At the HSE06 ΔSCF on r²SCAN+rVV10 geometries level, a Si atom (in I3Si; bonded to 3 I, and to N of the surface) of the adsorbed product of the step N-H* + SiI4 → N-SiI3* + HI on NH₂/NH-terminated β-Si₃N₄(0001) with 6.0 NH₂ nm⁻² and 6.0 NH nm⁻² (at a coverage of 0.67/nm²) (remark: its lab check passed, but had no case like this; the product may have lower forms) shows a BE(Si 2p3/2) relative to E_vac of the surface prior to adsorption (single-line experimental calibration) of 106.77 eV and a Si 2p3/2 core-level shift with respect to the substrate line of 2.09 eV. At the PBEsol ΔSCF on r²SCAN+rVV10 geometries level, a surface Si atom (bonded to 4 Ni, and to S of the adsorbate; level with the adsorbate-free surface's top heavy atom) beside reacted BuSH (split into C4H9S (on Si) and H (on Si)) on bare NiSi (010) substrate (Pnma axes, b < a, c) (at a coverage of 0.89/nm²) (remark: its lab check passed, but had no case like this; the thin slab distorts; the surface is metastable, as it has a lower form; other products may be lower) shows a BE(Si 2p3/2) relative to the Fermi edge with single-line experimental calibration of 99.66 eV and a Si 2p3/2 core-level shift with respect to the substrate line of -0.11 eV. At the HSE06 ΔSCF on r²SCAN+rVV10 geometries level, a surface Si atom (bonded to 3 C, and to S of the adsorbate; 0.1 Å above the adsorbate-free surface's top heavy atom) beside reacted EtSH (split into C2H5S (on Si) and H (on C)) on clean 4H-SiC (112̄0) (at a coverage of 0.93/nm²) (remark: its lab check passed, but had no case like this; other products may be lower) shows a BE(Si 2p3/2) relative to E_vac of the surface prior to adsorption (single-line experimental calibration) of 105.48 eV and a Si 2p3/2 core-level shift with respect to the substrate line of -0.09 eV. At the PBEsol ΔSCF on r²SCAN+rVV10 geometries level, a surface Si atom (bonded to F and 2 Si, and to F of the adsorbate; 1.5 Å below the adsorbate-free surface's top heavy atom) beside reacted ClF3 (split into Cl (on Si) and 3 × F (on Si)) on F-terminated Si(100)-(2×1) (one F per dimer atom) (at a coverage of 0.85/nm²) (remark: other products may be lower) shows a BE(Si 2p3/2) relative to E_vac of the surface prior to adsorption (single-line experimental calibration) of 107.57 eV and a Si 2p3/2 core-level shift with respect to the substrate line of 1.94 eV. At the r²SCAN ΔSCF on r²SCAN+rVV10 geometries level, a Si atom (bonded to 3 H and N, and to O of the surface) of intact adsorbed SiH3(NMe2) on bare MgO(100) (coverage 0.71 per nm²) (remark: its lab check passed, but had no case like this) shows a BE(Si 2p3/2) relative to E_vac of the surface prior to adsorption (single-line experimental calibration) of 105.35 eV. According to r²SCAN ΔSCF on r²SCAN+rVV10 geometries, a Si atom (in a molecule with no bond to the surface; bonded to O and 3 C) of intact adsorbed SiMe3(OH) on a-SiO₂ (4.1 OH/nm²) (at a coverage of 0.69/nm²) (remark: its lab check passed, but had no case like this; one small patch, and a learned potential made the glass; the surface is metastable, as it has a lower form) has a BE(Si 2p3/2) relative to E_vac of the surface prior to adsorption (single-line experimental calibration) of 106.19 eV, a Si 2p3/2 core-level shift with respect to the substrate line of -2.67 eV, a Si 2p3/2 initial-state shift vs. the substrate line of -2.51 eV and a core-hole screening contribution to the Si 2p3/2 BE shift relative to the substrate signal of -0.16 eV. At the r²SCAN ΔSCF on r²SCAN+rVV10 geometries level, a Si atom (in SiH3; bonded to 3 H, and to O of the surface) of the adsorbed product of the step O-H* + SiH3(NiPr2) → O-SiH3* + HNiPr2 on amorphous Al2O3 with 7.2 OH per nm² (coverage 0.90 per nm²) (remark: its lab check passed, but had no case like this; one small patch, and a learned potential made the glass; the surface is metastable, as it has a lower form; the product may have lower forms) shows a BE(Si 2p3/2) relative to E_vac of the surface prior to adsorption (single-line experimental calibration) of 106.08 eV. According to HSE06 ΔSCF on r²SCAN+rVV10 geometries, a surface Si atom (bonded to 2 Si and Ge, and to C of the adsorbate; 0.4 Å below the adsorbate-free surface's top heavy atom) beside reacted Pt(MeCp)Me3 (split into C8H13Pt (on Ge and Si) and CH3 (on Si)) on bare Si0.5Ge0.5(100), with buckled dimers (p(2×2)) (coverage 0.82 per nm²) (remark: its lab check passed, but had no case like this; one random arrangement of the alloy; other products may be lower) has a BE(Si 2p3/2) relative to E_vac of the surface prior to adsorption (single-line experimental calibration) of 104.09 eV and a Si 2p3/2 core-level shift with respect to the substrate line of -0.14 eV. According to PBEsol ΔSCF on r²SCAN+rVV10 geometries, a Si atom (bonded to N and 3 C) of intact adsorbed SiMe3(NMe2) on clean Ta(110) (at a coverage of 0.81/nm²) (remark: its lab check passed, but had no case like this) has a BE(Si 2p3/2) relative to the Fermi edge with single-line experimental calibration of 101.27 eV. At the PBEsol ΔSCF on r²SCAN+rVV10 geometries level, a Si atom (bonded to 4 Cl) of intact adsorbed SiCl4 on clean W(110) (at a coverage of 0.88/nm²) (remark: its lab check passed, but had no case like this; at best metastable, as a reacted form is lower) shows a BE(Si 2p3/2) relative to the Fermi edge with single-line experimental calibration of 102.98 eV. According to r²SCAN ΔSCF on r²SCAN+rVV10 geometries, a Si atom (in Cl2HSi; bonded to H and 2 Cl, and to O of the surface) of reacted SiHCl3 (split into Cl2HSi (on La and O) and Cl (on La)) on bare hexagonal La2O3(0001) (coverage 0.83 per nm²) (remark: its lab check passed, but had no case like this; other products may be lower; a little less sure, as it converged slowly) has a BE(Si 2p3/2) relative to E_vac of the surface prior to adsorption (single-line experimental calibration) of 107.30 eV. According to r²SCAN ΔSCF on r²SCAN+rVV10 geometries, a surface Si atom (bonded to 2 Si and 4 Ti, and to S of the adsorbate; 0.1 Å below the adsorbate-free surface's top heavy atom) beside adsorbed atomic S on clean C54-TiSi₂(001) (at a coverage of 0.64/nm²) (remark: its lab check passed, but had no case like this; the thin slab distorts; the surface is metastable, as it has a lower form) has a BE(Si 2p3/2) relative to the Fermi edge with single-line experimental calibration of 99.64 eV, a Si 2p3/2 core-level shift with respect to the substrate line of 0.66 eV, a Si 2p3/2 initial-state shift vs. the substrate line of 0.68 eV and a core-hole screening contribution to the Si 2p3/2 BE shift relative to the substrate signal of -0.02 eV. At the r²SCAN ΔSCF on r²SCAN+rVV10 geometries level, a Si atom (bonded to 4 Br, and to 2 O of the surface) of intact adsorbed SiBr4 on a-HfO₂ (6.7 OH/nm²) (at a coverage of 0.84/nm²) (remark: its lab check passed, but had no case like this; one small patch, and a learned potential made the glass; at best metastable, as a reacted form is lower) shows a BE(Si 2p3/2) relative to E_vac of the surface prior to adsorption (single-line experimental calibration) of 107.44 eV. At the HSE06 ΔSCF on r²SCAN+rVV10 geometries level, a Si atom (in ClH2Si; bonded to 2 H and Cl, and to O of the surface) of reacted SiH2Cl2 (split into ClH2Si (on O and Ti) and Cl (on Ti)) on clean (101)-oriented anatase-type TiO₂ surface (at a coverage of 0.86/nm²) (remark: its lab check passed, but had no case like this; other products may be lower) shows a BE(Si 2p3/2) relative to E_vac of the surface prior to adsorption (single-line experimental calibration) of 107.36 eV.